Calculated properties

When the band of the Mo-N stretch of NH bonded to Mo and Si (mixed with the Si-N stretch of NH bonded to Mo and Si; one mode per cell) at the reacting site after the step N-H* + MoO2Cl2 → N-MoO2Cl* + HCl on Si(100)-2×1 saturated with one NH₂ and one H per dimer (NH₂ groups aligned on one side of the row) (1.2 nm² cell) is calculated with DFT-PBEsol (remark: not checked against measurements; the product may have lower forms; rough, from few k-points), the sum of the two in-plane components of the infrared intensity per cell is 330 km/mol.
We ran rev-vdW-DF2 on the band of the rock of CH3 bonded to N (the 2nd highest in wavenumber of 4 such; 2 modes per cell) at the reacting site before the step O-H* + O-SiMe2(NMe2)* → (O)2SiMe2* + HNMe2 (earlier: SiMe2(NMe2)2 binds at O-H and loses NMe2 as HNMe2) on amorphous SiO₂ surface with 4.1 OH groups per nm² (1.5 nm² cell) (remark: not checked against measurements; one small patch, and a learned potential made the glass) and found that its absolute IR intensity A per cell (E-field perpendicular to the surface) is 47 km/mol.